1. CH$_{3}$CH* → CH$_{3}$* + CH* on Ir(211): rev-vdW-DF2 (remark: this method missed its lab check) activation energy (E$_{a}$) relative to the adsorbed reactant state 0.97 eV